Q: What does r²SCAN+rVV10 give for C₁₂H₃₂Br₂CuO₁₀ [P-1]?
A: The per-atom electron population of the occupied Cu(3d) states is 9.3, the mean energy of the filled copper 3d states measured from the valence band edge is -2.30 eV, the per-atom electron population of the occupied H(1s) states is 0.6, the mean energy of the filled hydrogen 1s states measured from the valence band edge is -5.83 eV, the per-atom electron population of the occupied C(2p) states is 2.7 and the mean energy of the filled carbon 2p states measured from the valence band edge is -5.77 eV.

Q: What does r²SCAN give for La₂NiPdP₂ [P-6m2]?
A: The per-atom electron population of the occupied La(5d) states is 2.1, the occupied La 5d band center relative to the Fermi level is -3.03 eV, the per-atom electron population of the occupied La(4f) states is 0.2, the occupied La 4f band center relative to the Fermi level is -2.15 eV, the per-atom electron population of the occupied Ni(3d) states is 8.9 and the occupied Ni 3d band center relative to the Fermi level is -1.89 eV.

Q: What does r²SCAN give for Rb₂BaP₂O₆ [C2/m]?
A: The per-atom electron population of the occupied O(2p) states is 5.1 and the mean energy of the filled oxygen 2p states measured from the valence band edge is -2.64 eV.

Q: What does r²SCAN give for BaLa₂VN₄ [Cmcm]?
A: The per-atom electron population of the occupied V(3d) states is 3.2, the occupied V 3d band center relative to the Fermi level is -4.20 eV, the per-atom electron population of the occupied N(2p) states is 4.1 and the occupied N 2p band center relative to the Fermi level is -3.58 eV.

Task: estimate the r²SCAN+rVV10 result for Y₄SnSbTe₂ [P2/m].
Answer: per-atom electron population of the occupied Y(4d) states 2.0, occupied Y 4d band center relative to the Fermi level -3.02 eV, per-atom electron population of the occupied Sn(5s) states 1.4, occupied Sn 5s band center relative to the Fermi level -7.55 eV, per-atom electron population of the occupied Sn(5p) states 3.3 and occupied Sn 5p band center relative to the Fermi level -1.87 eV

Task: estimate the r²SCAN+U result for NaIn₂UBr₆ [R3].
Answer: per-atom electron population of the occupied In(5s) states 2.0, mean energy of the filled indium 5s states measured from the valence band edge -3.39 eV, per-atom electron population of the occupied In(5p) states 0.7, per-atom electron population of the occupied U(6d) states 1.7, per-atom electron population of the occupied U(5f) states 3.2 and mean energy of the filled uranium 5f states measured from the valence band edge -0.10 eV

Task: estimate the r²SCAN+U result for MgCoSi₂O₆ [C2/c].
Answer: per-atom electron population of the occupied Co(3d) states 7.2, mean energy of the filled cobalt 3d states measured from the valence band edge -2.33 eV, per-atom electron population of the occupied Si(3p) states 0.9, mean energy of the filled silicon 3p states measured from the valence band edge -5.60 eV, per-atom electron population of the occupied O(2p) states 5.2 and mean energy of the filled oxygen 2p states measured from the valence band edge -3.86 eV

Task: estimate the r²SCAN result for LaMgCuGa₂ [I-4m2].
Answer: per-atom electron population of the occupied Ga(4s) states 1.3, occupied Ga 4s band center relative to the Fermi level -6.31 eV, per-atom electron population of the occupied Ga(4p) states 2.7 and occupied Ga 4p band center relative to the Fermi level -1.99 eV